Computed values

We ran harmonic transition-state theory on rev-vdW-DF2 on the reaction Al(CH3)2Cl* → Al(CH3)2* + Cl* on Al-terminated RuAl(100) precovered with 1.9 tmm per nm² (1.07 nm² cell, tmm: trimethylenemethane) (remark: this method missed its lab check on clean surfaces' barriers; the barrier may be too high, as the path starts above the reactants' lowest state; the program warned about an electronic state; may be too fast, as any rise to the separated fragments isn't counted) and found that its log₁₀ of the forward rate constant k_f (s⁻¹) at 200 °C is 4.0, its log₁₀ of the forward rate constant k_f (s⁻¹) at 300 °C is 5.4, its log₁₀ of the forward rate constant k_f (s⁻¹) at 400 °C is 6.4 and its log10(s_r) at 300 °C, with s_r the reactive sticking coefficient without blocking by the layer is 0.0.
We ran harmonic transition-state theory on rev-vdW-DF2 on SiH2Cl2(ads) → SiHCl2(ads) + H(ads) on NbSi2(10-12) (Si termination, Cl precoverage 9.1 nm⁻²) (periodic surface cell of 1.53 square nanometres) (remark: this method missed its lab check on clean surfaces' barriers; the surface itself rearranges; the layer rearranges into a lower form than its reference; an adsorbed state may be short-lived; it may split as it lands; the layer has a lower arrangement that the search missed; counts from the reactant's rearranged layer; the top may be too high, as its layer is in a higher form than the reactant's; the search may have missed a lower arrangement of the layer; may include a further rebuilding of the surface; the barrier may be far too high, as the top wasn't joined to the reactant; no saddle, as the path falls straight to the products) and found that its log₁₀ of the forward rate constant k_f (s⁻¹) at 200 °C is -3.2, its log₁₀ of the forward rate constant k_f (s⁻¹) at 300 °C is -0.8 and its log₁₀ of the forward rate constant k_f (s⁻¹) at 400 °C is 0.8.
We ran harmonic transition-state theory on optB88-vdW//rev-vdW-DF2 on the reaction CH3OH* → CH3* + OH* on Ir(211) precovered with 1.6 hfac per nm² (1.82 nm² cell, hfac: hexafluoroacetylacetonate) (remark: the same calculation in rev-vdW-DF2 missed its lab check on clean surfaces' barriers) and found that its log₁₀ of the forward rate constant k_f (s⁻¹) at 200 °C is -2.8, its log₁₀ of the forward rate constant k_f (s⁻¹) at 300 °C is 0.1, its log₁₀ of the forward rate constant k_f (s⁻¹) at 400 °C is 2.1 and its log10(k_rev/s⁻¹) at 300 °C, per site at unit coverages is -5.6.
We ran harmonic transition-state theory on RPBE//rev-vdW-DF2 on the reaction Hacac* → acac* + H* on Rh(100) (Hacac: acetylacetone (enol), acac: acetylacetonate) and found that its log₁₀ of the forward rate constant k_f (s⁻¹) at 200 °C is 5.4, its log₁₀ of the forward rate constant k_f (s⁻¹) at 300 °C is 6.9, its log₁₀ of the forward rate constant k_f (s⁻¹) at 400 °C is 7.9, its log10(k_rev/s⁻¹) at 300 °C, per site at unit coverages is 5.0 and its log10 of the probability of reaction per surface impingement from the gas at 300 °C is -10.6.
When the reaction MoH2Cp2* → MoH2(cyclo[CCHCHCHCH])(Cp)* + H* on Mo(321) precovered with 10.8 H per nm² (1.67 nm² cell) is calculated with harmonic transition-state theory on RPBE//rev-vdW-DF2 (remark: an adsorbate's ring lies on the surface, and has nearly left its metal; may be too fast, as any rise to the separated fragments isn't counted), the log₁₀ of the forward rate constant k_f (s⁻¹) at 200 °C is 8.7, the log₁₀ of the forward rate constant k_f (s⁻¹) at 300 °C is 9.4 and the log₁₀ of the forward rate constant k_f (s⁻¹) at 400 °C is 9.8.
When the reaction SiH3CH3* → CH3* + SiH3* on Si-terminated CoSi2(111) precovered with 3.4 acac per nm² (1.49 nm² cell, acac: acetylacetonate) is calculated with harmonic transition-state theory on RPBE//rev-vdW-DF2 (remark: the surface itself rearranges; the layer has a lower arrangement that the search missed; the layer rearranges into a higher form than its reference, and a lower one may exist; the barrier may be too low, as DFT didn't follow the whole path; the reactant is unbound in this method, so this means little), the log₁₀ of the forward rate constant k_f (s⁻¹) at 200 °C is -13.3, the log₁₀ of the forward rate constant k_f (s⁻¹) at 300 °C is -8.9 and the log₁₀ of the forward rate constant k_f (s⁻¹) at 400 °C is -5.8.
We ran harmonic transition-state theory on r²SCAN+rVV10//rev-vdW-DF2 on the surface reaction SiH2I2(ads) → SiH2I(ads) + I(ads) on Co/Si-terminated CoSi(100) initially covered with PF3 at 4.3 per nm² (periodic surface cell of 1.17 square nanometres) (remark: the same calculation in rev-vdW-DF2 missed its lab check on clean surfaces' barriers; only an estimate, as no saddle converged; the slab's lower magnetic state isn't used) and found that its log₁₀ of the forward rate constant k_f (s⁻¹) at 200 °C is 0.9, its log₁₀ of the forward rate constant k_f (s⁻¹) at 300 °C is 2.8, its log₁₀ of the forward rate constant k_f (s⁻¹) at 400 °C is 4.1, its log10(k_rev/s⁻¹) at 300 °C, per site at unit coverages is -4.3 and its log10(s_r) at 300 °C, with s_r the reactive sticking coefficient without blocking by the layer is -5.6.
We ran harmonic transition-state theory on optB88-vdW//rev-vdW-DF2 on the reaction Cu(hfac)2* → Cu(CF3C(O)CC(CF3)O)(hfac)* + H* on Al-terminated θ-CuAl2(001) precovered with 10.9 H per nm² (1.83 nm² cell, hfac: hexafluoroacetylacetonate) (remark: the same calculation in rev-vdW-DF2 missed its lab check on clean surfaces' barriers; the surface itself rearranges; the layer rearranges into a higher form than its reference, and a lower one may exist; it may split as it lands; the barrier may be too high, as the path starts above the reactants' lowest state; a lower path, on which other bonds change too, may exist; may be too fast, as any rise to the separated fragments isn't counted; further bonds break past the saddle) and found that its log₁₀ of the forward rate constant k_f (s⁻¹) at 200 °C is -22.7, its log₁₀ of the forward rate constant k_f (s⁻¹) at 300 °C is -16.2 and its log₁₀ of the forward rate constant k_f (s⁻¹) at 400 °C is -11.7.
When breakdown of Pt(CH3)(CO) already adsorbed on platinum (111) into Pt(CO)* and CH3* is calculated with harmonic transition-state theory on rev-vdW-DF2 (remark: this method missed its lab check on barriers), the log₁₀ of the forward rate constant k_f (s⁻¹) at 200 °C is 7.9, the log₁₀ of the forward rate constant k_f (s⁻¹) at 300 °C is 8.7, the log₁₀ of the forward rate constant k_f (s⁻¹) at 400 °C is 9.2 and the log10(k_rev/s⁻¹) at 300 °C, per site at unit coverages is 8.0.
We ran harmonic transition-state theory on optB88-vdW//rev-vdW-DF2 on the reaction HfCpCl3* + H* → HfCpCl2* + HCl* on Si-terminated HfSi(210) (axes b < c < a) (remark: the same calculation in rev-vdW-DF2 missed its lab check on barriers; a reactant or product has no intact minimum) and found that its log10 of the forward rate constant in site⁻¹ s⁻¹ at 200 °C and unit coverages is -6.8, its log10 of the forward rate constant in site⁻¹ s⁻¹ at 300 °C and unit coverages is -3.1 and its log10 of the forward rate constant in site⁻¹ s⁻¹ at 400 °C and unit coverages is -0.6.
We ran harmonic transition-state theory on rev-vdW-DF2 on decomposition of adsorbed Hf(HCl)(NH)Cl3 to adsorbed Hf(NH)Cl3 and adsorbed HCl on Hf/N-terminated HfN(100) (remark: this method missed its lab check on barriers; freeing the products takes more than this barrier; only an estimate, as no saddle converged; a reactant or product has no intact minimum) and found that its log₁₀ of the forward rate constant k_f (s⁻¹) at 200 °C is 9.7, its log₁₀ of the forward rate constant k_f (s⁻¹) at 300 °C is 10.1 and its log₁₀ of the forward rate constant k_f (s⁻¹) at 400 °C is 10.5.
We ran harmonic transition-state theory on optB88-vdW//rev-vdW-DF2 on the reaction TiCpCl* → TiCl* + (Cp)* on Si/Ti-terminated C54-TiSi2(131) (axes a < b < c) (remark: the same calculation in rev-vdW-DF2 missed its lab check on barriers; the saddle has no imaginary mode on a rigid slab; the surface itself rearranges; DFT didn't follow the whole path) and found that its log₁₀ of the forward rate constant k_f (s⁻¹) at 200 °C is -1.2, its log₁₀ of the forward rate constant k_f (s⁻¹) at 300 °C is 1.2, its log₁₀ of the forward rate constant k_f (s⁻¹) at 400 °C is 2.9 and its log10(k_rev/s⁻¹) at 300 °C, per site at unit coverages is 8.5.
When SiBr2I* → SiBr2* + I* on the Si-terminated Mo5Si3(110) surface is calculated with harmonic transition-state theory on rev-vdW-DF2 (remark: this method missed its lab check on barriers; further bonds break past the saddle), the log₁₀ of the forward rate constant k_f (s⁻¹) at 200 °C is 11.2, the log₁₀ of the forward rate constant k_f (s⁻¹) at 300 °C is 11.5, the log₁₀ of the forward rate constant k_f (s⁻¹) at 400 °C is 11.7 and the log10(k_rev/s⁻¹) at 300 °C, per site at unit coverages is 2.4.
When the reaction SiH2CH3* → SiHCH3* + H* on Ni/Si-terminated NiSi(010) (axes b < a < c) is calculated with harmonic transition-state theory on RPBE//rev-vdW-DF2 (remark: a bond is so stretched that an adsorbate may be little more than its pieces; the path may not begin at the reactant's pose; no saddle, as the path falls straight to the products), the log₁₀ of the forward rate constant k_f (s⁻¹) at 200 °C is 12.3, the log₁₀ of the forward rate constant k_f (s⁻¹) at 300 °C is 12.4 and the log₁₀ of the forward rate constant k_f (s⁻¹) at 400 °C is 12.5.
When the HCOOH* → HCO* + OH* elementary step on ruthenium (0001) with 1.3 1,3-cyclohexadiene molecules per square nanometre (1.59 nm² cell, chd: 1,3-cyclohexadiene) is calculated with harmonic transition-state theory on RPBE//rev-vdW-DF2 (remark: the search may have missed a lower arrangement of the layer), the log₁₀ of the forward rate constant k_f (s⁻¹) at 200 °C is 7.1, the log₁₀ of the forward rate constant k_f (s⁻¹) at 300 °C is 8.0 and the log₁₀ of the forward rate constant k_f (s⁻¹) at 400 °C is 8.6.
We ran harmonic transition-state theory on optB88-vdW//rev-vdW-DF2 on the reaction SiClOCH3* → CH3O* + SiCl* on Si-terminated ZrSi2(021) (axes c < a < b) (remark: the same calculation in rev-vdW-DF2 missed its lab check on barriers; the barrier may be too low, as DFT didn't follow the whole path) and found that its log₁₀ of the forward rate constant k_f (s⁻¹) at 200 °C is 5.8, its log₁₀ of the forward rate constant k_f (s⁻¹) at 300 °C is 6.9, its log₁₀ of the forward rate constant k_f (s⁻¹) at 400 °C is 7.6 and its log10(k_rev/s⁻¹) at 300 °C, per site at unit coverages is 1.3.
We ran harmonic transition-state theory on RPBE//rev-vdW-DF2 on decomposition of RhCl(CO)2* to Rh(CO)2* + Cl* on Al/Rh-terminated RhAl(110) preloaded with 5.9 Cl/nm² (periodic surface cell of 1.01 square nanometres) (remark: an adsorbed state may be short-lived; the saddle has no imaginary mode on a rigid slab; may be too fast, as any rise to the separated fragments isn't counted) and found that its log₁₀ of the forward rate constant k_f (s⁻¹) at 200 °C is 12.3, its log₁₀ of the forward rate constant k_f (s⁻¹) at 300 °C is 12.3 and its log₁₀ of the forward rate constant k_f (s⁻¹) at 400 °C is 12.3.
We ran harmonic transition-state theory on r²SCAN+rVV10//rev-vdW-DF2 on the reaction TiI2* → TiI* + I* on Si/Ti-terminated Ti5Si3(0001) (remark: the same calculation in rev-vdW-DF2 missed its lab check on barriers; run without spin, with rev-vdW-DF2's change with spin added) and found that its log₁₀ of the forward rate constant k_f (s⁻¹) at 200 °C is 11.6, its log₁₀ of the forward rate constant k_f (s⁻¹) at 300 °C is 11.7 and its log₁₀ of the forward rate constant k_f (s⁻¹) at 400 °C is 11.8.
When the reaction Ni(CH2CHCH2)(Cp)* + O* → Ni(Cp)* + CH2CHCH2O* on Ni(111) is calculated with harmonic transition-state theory on RPBE//rev-vdW-DF2 (remark: the path may rise further; only an estimate, as no saddle converged), the log10 of the forward rate constant in site⁻¹ s⁻¹ at 200 °C and unit coverages is 9.3, the log10 of the forward rate constant in site⁻¹ s⁻¹ at 300 °C and unit coverages is 9.7, the log10 of the forward rate constant in site⁻¹ s⁻¹ at 400 °C and unit coverages is 10.0 and the log10(k_rev/s⁻¹) at 300 °C, per site at unit coverages is 3.7.
When the reaction Ti(CH3)2Cp2* + H* → Ti(CH3)2(Cp)* + CpH* on N/Ti-terminated TiN(100) is calculated with harmonic transition-state theory on optB88-vdW//rev-vdW-DF2 (remark: the same calculation in rev-vdW-DF2 missed its lab check on barriers; only an estimate, as no saddle converged), the log10 of the forward rate constant in site⁻¹ s⁻¹ at 200 °C and unit coverages is -5.7, the log10 of the forward rate constant in site⁻¹ s⁻¹ at 300 °C and unit coverages is -2.5, the log10 of the forward rate constant in site⁻¹ s⁻¹ at 400 °C and unit coverages is -0.2 and the log10(k_rev/s⁻¹) at 300 °C, per site at unit coverages is -9.0.
We ran harmonic transition-state theory on RPBE//rev-vdW-DF2 on the reaction CO* → C* + O* on Ru/Si-terminated CsCl-type RuSi(110) precovered with 6.2 CO per nm² (periodic surface cell of 0.97 square nanometres) (remark: the surface itself rearranges) and found that its log₁₀ of the forward rate constant k_f (s⁻¹) at 200 °C is -14.5, its log₁₀ of the forward rate constant k_f (s⁻¹) at 300 °C is -9.8, its log₁₀ of the forward rate constant k_f (s⁻¹) at 400 °C is -6.5, its log10(k_rev/s⁻¹) at 300 °C, per site at unit coverages is -2.5 and its log10(s_r) at 300 °C, with s_r the reactive sticking coefficient without blocking by the layer is -19.7.
When the reaction Mo(PF3)4* → Mo(PF3)3* + PF3* on Mo/Si-terminated tetragonal MoSi2(110) is calculated with harmonic transition-state theory on rev-vdW-DF2 (remark: this method missed its lab check on barriers; an earlier saddle may be higher; no saddle was found on the path), the log₁₀ of the forward rate constant k_f (s⁻¹) at 200 °C is 10.5, the log₁₀ of the forward rate constant k_f (s⁻¹) at 300 °C is 11.2 and the log₁₀ of the forward rate constant k_f (s⁻¹) at 400 °C is 11.6.
We ran harmonic transition-state theory on r²SCAN+rVV10//rev-vdW-DF2 on the reaction Al(Me-amd)(C2H5)2* → Al(C2H5)2* + Me-amd* on Al/Cu-terminated η2-CuAl(001) (axes b < c < a) (Me-amd: N,N'-dimethylacetamidinate) (remark: the same calculation in rev-vdW-DF2 missed its lab check on barriers) and found that its log₁₀ of the forward rate constant k_f (s⁻¹) at 200 °C is 11.8, its log₁₀ of the forward rate constant k_f (s⁻¹) at 300 °C is 12.1, its log₁₀ of the forward rate constant k_f (s⁻¹) at 400 °C is 12.3, its log10(k_rev/s⁻¹) at 300 °C, per site at unit coverages is 7.5 and its log10 of the probability of reaction per surface impingement from the gas at 300 °C is 0.0.
We ran harmonic transition-state theory on rev-vdW-DF2 on PFO* dissociation to PO* + F* at the (0001) surface of cobalt (remark: this method missed its lab check on barriers) and found that its log₁₀ of the forward rate constant k_f (s⁻¹) at 200 °C is 5.6, its log₁₀ of the forward rate constant k_f (s⁻¹) at 300 °C is 7.0, its log₁₀ of the forward rate constant k_f (s⁻¹) at 400 °C is 8.0 and its log10(k_rev/s⁻¹) at 300 °C, per site at unit coverages is 6.0.